compound  space group  system  observed  theory  remark  result
HfNbC$_2$  P4/mmm, tetragonal  -  -  RPBE  doubtful: it includes the strain energy of another functional's geometry  enthalpy of formation -0.78 eV/atom
ZrGeO$_4$  I4$_1$/a, tetragonal  (001)-oriented surface, 10.5 Å thick film  -  PBE0@PBE  -  VBM depth below vacuum 9.21 eV
HfPdSi  Pnma, orthorhombic  (001)-oriented surface, 11.4 Å thick film  -  PET-MAD-S 1.6 (machine-learned potential)  -  surface energy γ 2.54 J m⁻²
cubic Ag2O  Pn-3m  -  -  PBE+U  doubtful  VRH shear modulus G 1.98 GPa; Hill-averaged Young's modulus 5.89 GPa; elastic stiffness coefficient c$_{11}$ 76.10 GPa; elastic stiffness coefficient c$_{12}$ 73.12 GPa; elastic stiffness coefficient c$_{44}$ 2.40 GPa; Poisson's ratio ν$_H$ in the Hill approximation 0.487
B20 RhSi  P2$_1$3, cubic  (001)-oriented surface, 7.1 Å thick film  -  PBEsol  -  work function φ 4.51 eV
rock-salt LiCl  Fm-3m, cubic  (001)-oriented surface, 15.4 Å thick film  -  PBE  -  electron affinity χ 1.11 eV
BiSbSe$_3$  -  2D slab  -  HSE06@PBE  -  electron affinity χ 4.76 eV
AuBr  P4$_2$/ncm, tetragonal  2D slab, 4 ML  -  HSE06@PBE  -  calculated bandgap 2.51 eV
CuZnSn  Fmmm, orthorhombic  -  -  PBEsol  doubtful: it includes the strain energy of another functional's geometry  enthalpy of formation 0.09 eV/atom
MgSn3O4  I4mm  sheet, 2 layers  -  HSE06@PBE  -  calculated direct band gap 2.670 eV
KS  P-62m  neutral S vacancy (site 2 of 2), 36-atom cell  -  PBE  -  average outward breathing displacement of the defect's nearest neighbours -0.180 angstrom; largest host-atom relaxation distance 0.198 angstrom
CSi$_7$  Cm, monoclinic  (010)-oriented surface, 9.1 Å thick film  -  r2SCAN  -  work function φ 5.00 eV
ordered Sc$_{0.5}$In$_{0.5}$N  R-3m, rhombohedral  (11-20)-oriented surface, 4.9 Å thick film  -  PET-OMat-S (machine-learned potential)  -  surface energy γ 2.04 J m⁻²
Al$_2$ZrO$_5$  Cmcm, orthorhombic  -  -  PBEsol  -  volume 11.1 Å³ per atom
SnGe$_2$Sb$_6$Te$_{12}$  -  2D slab  -  PBEsol  doubtful: it includes the strain energy of another functional's geometry  E$_{mix}$ (reference: GeSb$_2$Te$_4$ and SnSb$_2$Te$_4$ sheets of the same type) 3.046 meV atom⁻¹
ordered In$_{0.6}$Ga$_{0.4}$P$_{0.6}$As$_{0.4}$  Imm2, orthorhombic  (010)-oriented surface, 6.1 Å thick film  -  SevenNet-0 (machine-learned potential)  -  surface energy γ 0.53 J m⁻²
KYF$_4$  -  thin (11-20)-oriented layer, around 8 Å in thickness, indices relative to the ordered structure's axes, outermost K exchanged for Na  -  PBE  -  average nearest-neighbor distance ⟨d$_{NN}$⟩ 2.236 angstrom; geometric thickness (center to center of the outermost atoms) 6.109 angstrom; substituent–host NN distance in the slab 2.238 angstrom
wurtzite GaAs  P63mc  (10-10) surface, 13.9 Å film  GaAs (cubic, F-43m): electron affinity = 4.07 eV  PBEsol  -  electron affinity χ 4.08 eV
ordered KI$_{0.5}$Cl$_{0.5}$  P4/mmm, tetragonal  -  -  PBEsol  -  volume 37.7 Å³ per atom
ordered Si$_{0.5}$Ge$_{0.4375}$Sn$_{0.0625}$  Cm, monoclinic  neutral Si vacancy defect (Vac$_{\mathrm{Si}}$) (site 2 of 8), 48-site supercell  -  PBE  -  average outward breathing displacement of the defect's nearest neighbours -0.388 angstrom; largest host-atom relaxation distance 0.437 angstrom
Fe$_2$O$_3$  R-3c, rhombohedral  -  ordered moment = 5 μB (α, corundum, for Fe)  LDA  -  DOS within ~0.2 eV of E$_F$ 0.825 states/eV per atom; spin polarization around the Fermi energy -97.06 %; highest spin moment of any atom 0.935 Bohr magnetons
Ta6AlSiC4  P-6m2  O substituting for C (site 1 of 2), 1 in 16  -  SevenNet-0 (machine-learned potential)  -  substitutional energy -1.42 eV
Ti$_4$Fe$_3$Co  Im-3m, cubic  -  -  EAM (force field)  -  VRH shear modulus G 50.35 GPa; Hill-averaged Young's modulus 134.8 GPa; largest normal-mode wavenumber at the simulation cell's Brillouin-zone center 314.5 cm⁻¹; mixing energy relative to TiFe and TiCo in the Pm-3m structure -7.446 meV atom⁻¹; Poisson's ratio ν$_H$ in the Hill approximation 0.339; longitudinal acoustic velocity (polycrystalline average) 5.786 km s⁻¹
PdCrSb$_2$  -  thin (10-10)-oriented layer, around 7 angstroms thick, outermost antimony swapped out for phosphorus  -  AM05  -  DOS within ~0.2 eV of E$_F$ 0.639 states/eV per atom; spin polarization around the Fermi energy 17.15 %; highest spin moment of any atom 2.954 Bohr magnetons